Simulation summary

## ordered Hg₀.₃₇₅Zn₀.₆₂₅Se (space group Pm)
DFT-HSE06 results
calculated least direct gap: 1.21 eV
calculated band gap with spin-orbit coupling: 1.12 eV

## V2WO6 (space group P42/mnm)
DFT-HSE06 results
calculated least direct gap: 2.17 eV
calculated band gap with spin-orbit coupling: 2.11 eV

## Ti₂Nb₃Co₄CuGe₅ (space group R3m)
DFT-HSE06 results
calculated least direct gap: 1.26 eV

## CdSiAs2 (space group Pmc21)
HSEsol results
calculated least direct gap: 0.45 eV
density: 5.15 g/cm³
expt.: CdSiAs2 (chalcopyrite, I-42d): band gap 1.55 eV, density 5.12 g/cm³ (X-ray density, X-ray diffraction)